DFT results

Crystal & Space group & Theory & Remark & Result \\
\hline
H8Li3Re & Cm & HSE06 & - & calculated E_g^dir 3.44 eV; calculated fundamental gap including spin–orbit effects 3.36 eV; calculated min. direct gap (incl. SOC) 3.47 eV \\
AgCl8Li2Ru & P2/m & r2SCAN & - & calculated E_g^dir 0.28 eV \\
CeNaTe2 & R-3m & HSE06 & - & calculated E_g^dir 2.27 eV \\
Ag4AlF7 & C2/m & HSE06 & - & calculated E_g^dir 2.52 eV; calculated fundamental gap including spin–orbit effects 2.46 eV \\
C38H32Cl4Si2 & P-1 & HSE06 & - & calculated E_g^dir 4.18 eV; calculated fundamental gap including spin–orbit effects 4.09 eV \\
AuCsI4 & C2/c & r2SCAN+rVV10 & - & calculated E_g^dir 1.21 eV; calculated fundamental gap including spin–orbit effects 1.02 eV \\
As4Cl2Cu2S3 & P2_1/m & HSE06 & - & calculated E_g^dir 2.63 eV; calculated fundamental gap including spin–orbit effects 2.58 eV \\
AuF5Ni & C2/c & HSE06 & - & calculated E_g^dir 3.28 eV; calculated fundamental gap including spin–orbit effects 3.28 eV \\
Ag2Cs2S2Se2Zr & C2 & HSE06 & - & calculated E_g^dir 3.35 eV; calculated fundamental gap including spin–orbit effects 2.87 eV \\
SrGdAuTe3 & Cmcm & HSE06 & - & calculated E_g^dir 1.37 eV; calculated fundamental gap including spin–orbit effects 0.99 eV \\
Ba2Se2Te & I4/mmm & HSE06 & - & calculated E_g^dir 2.35 eV; calculated fundamental gap including spin–orbit effects 1.86 eV; calculated min. direct gap (incl. SOC) 2.15 eV \\
KEu2MoO6 & C2/m & HSE06 & - & calculated E_g^dir 0.09 eV \\
Br2Cl4Rb2Ti & I4/mmm & r2SCAN+rVV10 & - & calculated E_g^dir 2.02 eV \\
PrRbSe4 & P4/nbm & HSE06 & 4f levels left out & calculated E_g^dir 2.13 eV \\
AlTe2Y & Pm & HSE06 & - & calculated E_g^dir 0.41 eV; calculated fundamental gap including spin–orbit effects 0.18 eV; calculated min. direct gap (incl. SOC) 0.32 eV \\
Ag2I6O18Ti & R-3 & r2SCAN & - & calculated E_g^dir 2.67 eV; calculated fundamental gap including spin–orbit effects 2.47 eV \\